DFT results

At the PBEsol ΔSCF on r²SCAN+rVV10 geometries level, a surface Al atom (bonded to 3 N, and to Si of the adsorbate; 0.1 Å above the adsorbate-free surface's top heavy atom) beside the adsorbed product of the step Si2Cl6 → SiCl3* + SiCl3* (SiCl3 = trichlorosilyl) on bare (10-10) face of AlN (coverage 1.08 per nm²) (remark: its lab check passed, but had no case like this; the product may have lower forms) shows an Al 2p3/2 binding energy shift relative to the substrate peak of 1.20 eV. At the r²SCAN ΔSCF on r²SCAN+rVV10 geometries level, an Al atom (bonded to 3 C, and to As of the surface) of intact adsorbed AlMe3 on bare GaAs(110) (coverage 0.74 per nm²) (remark: not checked against measurements) shows a ΔBE(Al 2p3/2) vs. Al bonded to 3 C in AlMe3(g) of -1.17 eV, an initial state contribution to the Al 2p3/2 XPS shift relative to Al bonded to 3 C in trimethylaluminium vapour of 1.15 eV and a final-state (screening) contribution to the Al 2p3/2 core-level shift relative to Al bonded to 3 C in gaseous AlMe3 of -2.32 eV. At the PBEsol ΔSCF on r²SCAN+rVV10 geometries level, an Al atom (bonded to O and 2 C, and to 2 Ni of the surface) of intact adsorbed AlMe2(OiPr) on clean NiSi(010) surface (indexed in Pnma with b as the shortest axis) (coverage 0.44 per nm²) (remark: not checked against measurements; the thin slab distorts; the surface is metastable, as it has a lower form; at best metastable, as a reacted form is lower) shows a core-level Al 2p3/2 binding-energy shift (relative to Al bonded to O and 2 C in gaseous AlMe2(OiPr), after adding the adsorbate-free surface's work function) of -1.56 eV. At the HSE06 ΔSCF on r²SCAN+rVV10 geometries level, an Al atom (in C3H7AlO; bonded to O, and to 3 O of the surface) of the adsorbed product of the step O-H* + O-AlMe(OiPr)* → (O)2Al(OiPr)* + CH4 (earlier: AlMe2(OiPr) monomer binds at O-H and loses Me as CH4) on hydroxylated alpha-phase Al2O3 (0001) with 15.3 × 10¹⁴ bridging OH groups per cm² (coverage 0.73 per nm²) (remark: not checked against measurements; the product may have lower forms) shows an Al 2p3/2 core-electron binding energy shift (ΔCEBE) from Al attached to O and 2 C in gaseous (CH3)2AlOCH(CH3)2 of -2.14 eV. At the HSE06 ΔSCF on r²SCAN+rVV10 geometries level, an Al atom (in AlCl2; bonded to 2 Cl, and to 2 O of the surface) of reacted AlCl3 (split into AlCl2 (on Hf and O) and Cl (on Hf)) on clean (001)-oriented monoclinic HfO2 surface (coverage 0.95 per nm²) (remark: not checked against measurements; the surface is metastable, as it has a lower form; other products may be lower) shows an Al 2p3/2 BE shift from Al with 3 bonded Cl neighbors in AlCl3 vapor of -3.23 eV. According to PBEsol ΔSCF on r²SCAN+rVV10 geometries, an Al atom (bonded to 2 C and Cl, and to N of the surface) of intact adsorbed AlMe2Cl on clean (100) facet of the cubic polymorph of TaN (distorted structure) (coverage 0.65 per nm²) (remark: not checked against measurements; the thin slab distorts; the surface is metastable, as it has a lower form; the slab is probably too thin, so it may be 0.4 eV off) has a ΔBE(Al 2p3/2) vs. Al bonded to 2 C and Cl in AlMe2Cl(g) (adsorbate-free surface work function added) of -2.89 eV. According to r²SCAN ΔSCF on r²SCAN+rVV10 geometries, an Al atom (bonded to C and 2 Cl, and to O of the surface) of intact adsorbed AlMeCl2 on Ru(0001)-(2×2) with 0.25 ML of O in hcp sites (coverage 0.99 per nm²) (remark: not checked against measurements) has a core-level Al 2p3/2 binding-energy shift (relative to Al bonded to C and 2 Cl in gaseous AlMeCl2, after adding the adsorbate-free surface's work function) of -2.14 eV, an initial-state part of the Al 2p3/2 shift (relative to Al bonded to C and 2 Cl in gaseous AlMeCl2, after adding the adsorbate-free surface's work function) of 0.07 eV and a final-state (screening) part of the Al 2p3/2 shift (relative to Al bonded to C and 2 Cl in gaseous AlMeCl2, after adding the adsorbate-free surface's work function) of -2.21 eV. At the PBEsol ΔSCF on r²SCAN+rVV10 geometries level, an Al atom (in CH4Al; bonded to H and C, and to 2 Cl of the surface) of reacted AlHMe2 (split into CH4AlCl (with Cl from the slab, on Cl) and CH3 (on Si)) on Cl–Si(100)(2×1) with one Si–Cl bond per dimer atom (coverage 0.85 per nm²) (remark: not checked against measurements; other products may be lower) shows a core-level Al 2p3/2 binding-energy shift (relative to Al bonded to H and 2 C in gaseous AlHMe2) of -1.08 eV. At the HSE06 ΔSCF on r²SCAN+rVV10 geometries level, an Al atom (in C4H10AlO; bonded to O and C, and to Si of the surface) of the adsorbed product of the step Si-H* + AlMe2(OiPr) → Si-AlMe(OiPr)* + CH4 on dimerized (100) surface of Si0.5Ge0.5 with (2×1) periodicity and one hydrogen atom adsorbed on each dimer atom (coverage 0.82 per nm²) (remark: not checked against measurements; one random arrangement of the alloy; the product may have lower forms) shows an Al 2p3/2 core-electron binding energy shift (ΔCEBE) from Al attached to O and 2 C in gaseous (CH3)2AlOCH(CH3)2 of -1.32 eV.